Task: estimate the PET-OMat-S (machine-learned potential) result for cubic BaSrMgReO6 [F-43m, No. 216] (remark: without LO-TO splitting).
Answer: highest zone-center phonon 784 cm⁻¹

Task: estimate the DFT-PBE result for Al5GaP6 [P31m] (+1.6% biaxial strain in the (0001) plane, other dimensions held) (remark: without LO-TO splitting).
Answer: highest zone-center phonon 408 cm⁻¹

Q: What does PET-MAD-S 1.6 (machine-learned potential) give for monoclinic Hf5ZrN6 [P2/m, No. 10] (remark: without LO-TO splitting)?
A: The highest zone-center phonon is 515 cm⁻¹.

Q: What does DFT-PBEsol give for tetragonal CoNiAl2 [P4/mmm, No. 123] ((100)-plane biaxial strain: +1.2%) (remark: without LO-TO splitting)?
A: The highest zone-center phonon is 375 cm⁻¹.

Task: estimate the rSCAN result for cubic tantalum carbide (remark: without LO-TO splitting).
Answer: highest zone-center phonon 547 cm⁻¹

Task: estimate the SevenNet-l3i5 (machine-learned potential) result for hexagonal TiCd2 [P63/mmc, No. 194] (remark: without LO-TO splitting).
Answer: highest zone-center phonon 234 cm⁻¹

As measured, unstrained NbC (Fm-3m) has a zone-centre TO phonon of 17 THz (zone-centre optical mode, TO and LO not distinguished).
Task: estimate the DFT-PBEsol result for rocksalt niobium monocarbide [Fm-3m, No. 225] ((001)-plane biaxial strain: -0.8%) (remark: without LO-TO splitting).
Answer: highest zone-center phonon 570 cm⁻¹

Q: What does MACE-MPA-0 (machine-learned potential) give for orthorhombic KLiTa2O6 [Pmm2, No. 25] (remark: without LO-TO splitting)?
A: The highest zone-center phonon is 837 cm⁻¹.

Q: What does MACE-MPA-0+D3(BJ) (machine-learned potential) give for rhombohedral In3Ga4As3Sb4 [R3m, No. 160] (remark: without LO-TO splitting)?
A: The highest zone-center phonon is 242 cm⁻¹.

Q: What does DFT-PBE give for monoclinic Tl3AsSe2S [Cm, No. 8] (ε_[001] = +0.8%, uniaxial) (remark: without LO-TO splitting)?
A: The highest zone-center phonon is 325 cm⁻¹.

Task: estimate the DFT-PBEsol result for hexagonal Hf3Si3N8 [P-6, No. 174] (remark: without LO-TO splitting).
Answer: highest zone-center phonon 959 cm⁻¹

Task: estimate the PET-OMAD-S (machine-learned potential) result for Mg2ZnPAs [P3m1] (remark: without LO-TO splitting).
Answer: highest zone-center phonon 339 cm⁻¹

Task: estimate the PET-OMat-S (machine-learned potential) result for rhombohedral PbHgTe2 [R-3m, No. 166] (remark: without LO-TO splitting).
Answer: highest zone-center phonon 101 cm⁻¹

Q: What does MACE-MPA-0 (machine-learned potential) give for tetragonal AuCuIn4 [I422, No. 97] (remark: without LO-TO splitting)?
A: The highest zone-center phonon is 163 cm⁻¹.

Task: estimate the PBE+D3(BJ) result for trigonal zirconium diselenide (ZrSe2) [P-3m1, No. 164] (remark: without LO-TO splitting).
Answer: highest zone-center phonon 250 cm⁻¹

Q: What does PET-OMAD-S (machine-learned potential) give for LaPd2As2 [I4/mmm] (remark: without LO-TO splitting)?
A: The highest zone-center phonon is 238 cm⁻¹.